First-principles data

formula, case, functional, remark, "ΔBE(N 1s) referenced to N with 2 C neighbors and one Ta neighbor in gaseous Ta(NMe2)5, 5-atom average [eV]"
bare (0001) face of beta-Si₃N₄, "N atom (in C10H29N5Ta; bonded to 2 C and Ta, and to Si of the surface; N-C 1.48 to 1.49 Å, N-Ta 2.58 Å, N-surface Si 1.80 Å) of reacted Ta(NMe2)5 (split into C8H23N4Ta (on N and Si), H (on N) and C2H6N (on Si)), surface coverage 0.67 nm⁻²", PBEsol ΔSCF on r²SCAN+rVV10 geometries, "not checked against measurements; the surface is metastable, as it has a lower form; other products may be lower", 1.95